First-principles data

compound	case	theory	remark	lowest-formation-energy charge state at the VBM of monoclinic HfO₂ [e]	stable charge with the Fermi level at the CBM of monoclinic HfO₂ [e]
missing O atom with 2 H atoms added, near the boundary of monoclinic HfO₂(001) on amorphous SiO₂	at a depth of 0.2 Å in monoclinic HfO₂ from interface 1	HISS	one site in one model; shallow levels aren't counted; the passivant doesn't stay bonded at the defect; the defect moves or rebonds away from this site; a nearby site is lower; a lower state of another sort isn't counted; includes a wider rearrangement of the stack	4	-2